Simulation summary

Hafnium-site sodium (Na_Hf) (site 3 of 3) in Hf5TaC4N2 [P-3m1] (1 in 15) was studied in PET-OMAD-S (machine-learned potential), where its substitution energy E_sub equals 4.3 eV.